We ran r2SCAN on ThSnTe<sub>3</sub> (thorium tin telluride) (space group P2<sub>1</sub>/m, no. 11) and found that its aggregate shear-wave velocity V<sub>S</sub> is 1.791 km s⁻¹ and its Debye temperature from elastic constants is 180.8 K.

We ran PET-OMAD-S (machine-learned potential) on Li2Ba2AsBi (space group Amm2) and found that its aggregate shear-wave velocity V<sub>S</sub> is 2.067 km s⁻¹ and its Debye temperature from elastic constants is 220.4 K.

We ran PBEsol on Mg2HfZrN4 (space group P2/m) and found that its aggregate shear-wave velocity V<sub>S</sub> is 4.414 km s⁻¹ and its Debye temperature from elastic constants is 649.0 K.

We ran r2SCAN on CaMg<sub>2</sub>S<sub>3</sub> (calcium magnesium sulfide) (space group C2/m, no. 12) and found that its aggregate shear-wave velocity V<sub>S</sub> is 4.276 km s⁻¹ and its Debye temperature from elastic constants is 524.4 K.

We ran PET-OMAD-S (machine-learned potential) on intermetallic CaTiIrAl (space group P4<sub>2</sub>22, no. 93) and found that its aggregate shear-wave velocity V<sub>S</sub> is 2.036 km s⁻¹ and its Debye temperature from elastic constants is 267.4 K.

When rutile niobium dioxide (space group P4<sub>2</sub>/mnm, no. 136) is calculated with HISS, the aggregate shear-wave velocity V<sub>S</sub> is 4.540 km s⁻¹ and the Debye temperature from elastic constants is 669.0 K. As measured, NbO2 (tetragonal, I41/a) has a transverse speed of sound of 4.041 km/s (296 K, Hill average from single-crystal constants, ultrasonic pulse) and a Debye temperature of 594.8 K (296 K, from elastic constants, Hill average of measured single-crystal constants).

When Mg<sub>2</sub>N<sub>4</sub>SiTi (space group Pmc2<sub>1</sub>, no. 26) is calculated with SevenNet-l3i5 (machine-learned potential), the aggregate shear-wave velocity V<sub>S</sub> is 4.609 km s⁻¹ and the Debye temperature from elastic constants is 675.2 K.

When Al<sub>2</sub>As<sub>4</sub>In<sub>4</sub>PSb (space group Cm, no. 8) is calculated with PBEsol, the aggregate shear-wave velocity V<sub>S</sub> is 2.440 km s⁻¹ and the Debye temperature from elastic constants is 270.9 K.